formula	symmetry	system	functional	result	experimental value
CuNiMnO4	#91	-	r²SCAN+U	density 5.67 g/cm³; energy above competing phases 42 meV/atom	-
Ca3Nb2O8	#12	-	r²SCAN+rVV10	density 3.89 g/cm³; energy above competing phases 120 meV/atom; cohesive energy 6.46 eV/atom	Ca3Nb2O8 (phase not stated): density 4.23 g/cm³
Y5Pb3	#193	(10-10)-oriented surface	r2SCAN meta-GGA	surface energy 1.09 J/m²	-
YB12	#225	-	r2SCAN meta-GGA	density 3.46 g/cm³; energy above competing phases -11 meV/atom; cohesive energy 6.30 eV/atom; states at Fermi level 0.07 per eV per atom	density 3.444 g/cm³ (UB12 type)